We ran PET-MAD-S 1.6+D3(BJ) (machine-learned potential) on ScLiF<sub>4</sub> (R-3m, no. 166) and found that its energy of formation is -3.84 eV per atom.

When RuAgCu (P3m1, no. 156) is calculated with PET-OMat-S (machine-learned potential), the lowest optical phonon at the zone centre (negative if imaginary) is 74.62 cm⁻¹.